| Crystal | System | Functional | Remark | Segregation energy at the preferred site with respect to the substitutional position in bulk Rh (negative = exothermic) [eV] |
|---|---|---|---|---|
| tantalum at the Σ5 (310)[001] symmetric tilt grain boundary in fcc rhodium | one solute per 0.91 nm² of boundary area | r2SCAN meta-GGA | this method missed its lab check | -0.23 |